DFT results

- Sc2MnNi3 [P63/mmc]: SCAN+rVV10 (remark: doubtful) V/N 13.9 A^3/atom
- Mn3CoSi [P213]: PET-OMat-S (machine-learned potential) V/N 11.6 A^3/atom
- MnGaSn [I4/mmm]: PBEsol V/N 16.9 A^3/atom
- ZnSc2SnN4 [Pm]: LDA V/N 13.5 A^3/atom